Simulation summary

r2SCAN+rVV10 predicts that a 2D slab of Co2NiTe6 (cobalt nickel telluride) in No. 162 (layer count 2) has a density of states within about 0.2 eV of the Fermi level of 0.380 states/eV per atom.

r2SCAN meta-GGA gives a (100) slab of CaMgBi intermetallic (~9 Å thick, indexed on the ordered crystal's axes, outermost Ca replaced by Sr) a density of states within about 0.2 eV of the Fermi level of 0.372 states/eV per atom.

HSE06 hybrid DFT predicts that the (110) surface of PtPd4 in I4/m (13.0 Å film) has a density of states within about 0.2 eV of the Fermi level of 1.175 states/eV per atom.

BEEF-vdW predicts that a (10-10)-oriented surface of HfNiGe (hafnium nickel germanide) in No. 186 (film thickness 10.5 Å) has a density of states within about 0.2 eV of the Fermi level of 0.636 states/eV per atom.

rVV10 gives a 2D slab of Cl1 H1 Sc1 in No. 166 (layer count 2) a density of states within about 0.2 eV of the Fermi level of 0.223 states/eV per atom.

DFT (PBEsol) gives YScNi2Zn in Imm2 a density of states within about 0.2 eV of the Fermi level of 0.669 states/eV per atom, a shear modulus (Hill average) of 38.58 GPa, a Young's modulus (Hill average) of 103.3 GPa, a Poisson's ratio (Hill average) of 0.339, a longitudinal speed of sound in a polycrystal of 4.989 km/s and a transverse speed of sound in a polycrystal of 2.465 km/s.

r2SCAN meta-GGA gives the Heusler TiCo2Ge(110) surface (film thickness 4.1 Å) (remark: doubtful) a density of states within about 0.2 eV of the Fermi level of 0.707 states/eV per atom, a spin polarisation near the Fermi level of -11.41 % and a largest spin moment on one atom of 1.018 μB.

HSE06 hybrid DFT gives a (100)-oriented surface of Ca2Rh intermetallic in No. 140 (film thickness 10.4 Å) a density of states within about 0.2 eV of the Fermi level of 0.434 states/eV per atom.

r2SCAN meta-GGA gives a (010)-oriented surface of Nb8Fe intermetallic in No. 69 (film thickness 4.8 Å) a density of states within about 0.2 eV of the Fermi level of 1.051 states/eV per atom.

HSE06 hybrid DFT predicts that a (100)-oriented surface of ScRh2Si (scandium rhodium silicide) in No. 139 (film thickness 4.1 Å) has a density of states within about 0.2 eV of the Fermi level of 0.388 states/eV per atom.

r2SCAN+rVV10 predicts that a (110)-oriented surface of ZnInSn intermetallic in No. 216 (film thickness 4.6 Å) (remark: doubtful) has a density of states within about 0.2 eV of the Fermi level of 0.513 states/eV per atom.

HSE12s predicts that Rh5Pd intermetallic in No. 123 has a density of states within about 0.2 eV of the Fermi level of 0.952 states/eV per atom.

r2SCAN meta-GGA predicts that a (101)-oriented surface of TaW4Mo5 intermetallic in No. 123 (film thickness 9.3 Å) (remark: doubtful) has a density of states within about 0.2 eV of the Fermi level of 0.730 states/eV per atom.

HISS gives a (010)-oriented surface of YScIr intermetallic in No. 62 (film thickness 12.7 Å) a density of states within about 0.2 eV of the Fermi level of 0.587 states/eV per atom.

N12 gives a (100) slab of TaGa2Al intermetallic (thickness ≈ 11 Å, indexed as {110} in the underlying tetragonal cell, Sn substituted for the outermost Al) a density of states within about 0.2 eV of the Fermi level of 0.422 states/eV per atom.

DFT-LDA predicts that AgSO4 in I-4 has a density of states within about 0.2 eV of the Fermi level of 0.613 states/eV per atom, a shear modulus (Hill average) of 21.26 GPa, a Young's modulus (Hill average) of 52.79 GPa, an elastic constant C11 of 98.20 GPa, an elastic constant C12 of 3.44 GPa and an elastic constant C13 of 27.18 GPa.